DFT results

We ran HSE06 hybrid DFT on vanadium at the silicon position neighboring interstitial fluorine in 4H-silicon carbide (#186) (4H polytype, charge -1, spin 1/2, on the hexagonal site of Si, about Cs symmetry, nucleus: V with 1 F at 1.89 Å and 4 C at 1.99 to 2.03 Å, part of the defect and with the most spin) (remark: transition-metal guests' couplings missed their lab check; a mean over unlike nuclei or directions; the orbital term is left out, and may be large) and found that its principal ⁵¹V hyperfine value (smallest in size) is 19.2 MHz, its principal ⁵¹V hyperfine value (middle in size) is 23.2 MHz, its principal ⁵¹V hyperfine value (largest in size) is -253 MHz and its core-polarization part of the isotropic ⁵¹V hyperfine coupling is -260 MHz.